First-principles data

4H-carborundum, vacancy–F complex (VC–FC), 4H polytype, charge 0, spin 1/2, on the quasi-cubic site of C and the quasi-cubic site of C, about C1 symmetry, nucleus: Si with 3 C at 1.83 to 1.86 Å, with the most spin by PBEsol on HSE06 geometries -> N↑ − N↓ in the atom's Voronoi cell 0.363 electrons
m-hafnium dioxide, interstitial Ti atom (Ti_i), charge -1, spin 1/2, about C1 symmetry, nucleus: Hf with 7 O at 2.10 to 2.30 Å and 1 Ti at 2.51 Å, 2.51 Å from the atom with the most spin by DD-PBE0 on HSE06 geometries -> N↑ − N↓ in the atom's Voronoi cell 0.070 electrons